DFT results

r2SCAN run on titanium aluminide (TiAl) in P4/mmm, no. 123, L1₀ structure, [100] tensile loading, all other stress components relaxed (remark: run without spin, though a magnetic state lies lower at the highest stress) finished: bond length d of the most stretched Ti–Ti pair at a tensile strain of 0% = 2.811 Å, bond length d of the most stretched Ti–Ti pair at a tensile strain of 1% = 2.821 Å, bond length d of the most stretched Ti–Ti pair at a tensile strain of 2.5% = 2.836 Å, bond length d of the most stretched Ti–Ti pair at a tensile strain of 5% = 2.861 Å, bond length d of the most stretched Ti–Ti pair at a tensile strain of 7.5% = 2.887 Å, bond length d of the most stretched Ti–Ti pair at a tensile strain of 10% = 2.929 Å